Computed values

[r2SCAN meta-GGA] Ba2PtH4 in I4/mmm, on the lattice of Sr2PtH4: lowest optical-branch frequency at the BZ center (negative for an imaginary mode) = 82.27 cm^-1
[r²SCAN+rVV10] MoGaO₃ in P2₁/m (remark: not the ground state): maximum site-projected spin moment = 1.953 μB
[HSE06 hybrid DFT] Cu3Au-type NbIr₃: mean density of states in a window of roughly ±0.2 eV centred on E_F = 0.224 states/eV per atom, mean Fermi velocity ⟨v_F⟩ = 8.662 10⁵ m/s
[PET-OMAD-S+D3(BJ) (machine-learned potential)] Ba₄SbICl₄ in Cm, [010] axis strained uniaxially by +0.5%: volume per atom = 35.7 A^3/atom